Crystal, Symmetry, Theory, Remark, Highest zone-center phonon frequency [cm⁻¹]
YScZnIn, F4̄3m, PET-OMat-S (machine-learned potential), without LO-TO splitting, 177
Zr₄In₂N, I4₁/amd, SevenNet-l3i5 (machine-learned potential), without LO-TO splitting, 416
RhCo, P4mm, PET-OMat-S (machine-learned potential), without LO-TO splitting, 251
Sc₅BiTe₄, Immm, PBEsol, without LO-TO splitting, 219
Mn4RhCo3, I4/mmm, PET-OMat-S (machine-learned potential), without LO-TO splitting, 297
Ga₅Al₇, C2/m, PBEsol, without LO-TO splitting, 270
Mg₄RhPd₂Au, R3̄m, PBEsol, without LO-TO splitting, 301
Ca₃IrAl₃Si₂, P6̄2m, PBEsol, without LO-TO splitting, 348
Fe₃Pt₂Pd, P2/m, PET-OMat-S (machine-learned potential), without LO-TO splitting, 278
MoNi₅, P6̄2m, EAM (force field), without LO-TO splitting, 293
BaCaCu₂Si₂, P3̄m1, SevenNet-l3i5 (machine-learned potential), without LO-TO splitting, 274
FrZnAs, P6̄m2, PBEsol, without LO-TO splitting, 227
Fe₄IrAl₅, P4/mmm, r2SCAN, doubtful: it relaxed to a cell whose proportions differ from the given one's by over 8%; without LO-TO splitting, 423
Ta₅Mo₄, I4/mmm, PET-OMat-S (machine-learned potential), without LO-TO splitting, 237
AlSnS2, I4/mcm, PBEsol, without LO-TO splitting, 472
Y₃Pt₂Si₃, Cmcm, MACE-MPA-0 (machine-learned potential), without LO-TO splitting, 320
MgHg2Zn2Te5, R3m, PBEsol, without LO-TO splitting, 271
Rb₂AcOsO₆, Fm3̄m, PBEsol, without LO-TO splitting, 820
TiHfNbC₃, I4mm, PET-OMAD-S (machine-learned potential), without LO-TO splitting, 697
Ir₄Pt₅, I4/mmm, MACE-MPA-0 (machine-learned potential), without LO-TO splitting, 173
Cs₂Al₂P₂S, C2/m, SevenNet-l3i5 (machine-learned potential), without LO-TO splitting, 391
SrCa₃Zn, Cm, MACE-MPA-0 (machine-learned potential), without LO-TO splitting, 147
Mg₂ZnS₂Se, Cmc2₁, PBEsol, without LO-TO splitting, 341
In₃Ga₂P₂Sb₃, R3m, PET-OMAD-S+D3(BJ) (machine-learned potential), without LO-TO splitting, 323
LiSbS, P2₁/m, PBEsol, without LO-TO splitting, 398
Ni₇Cu₂, P3̄1m, SevenNet-l3i5 (machine-learned potential), without LO-TO splitting, 269
GeBiGaTe4, C2/m, rVV10, without LO-TO splitting, 149
HfZrCu₃, Cmcm, PBEsol, without LO-TO splitting, 254
RbHgF2Br, P21/m, PET-MAD-S 1.6 (machine-learned potential), without LO-TO splitting, 404
VIr8Ni2, C2/m, PET-OMat-S (machine-learned potential), without LO-TO splitting, 240
MnPd10, C2/m, SevenNet-l3i5 (machine-learned potential), without LO-TO splitting, 200
Ti₅CrN₆, C2/m, PBEsol, not the ground state; without LO-TO splitting, 619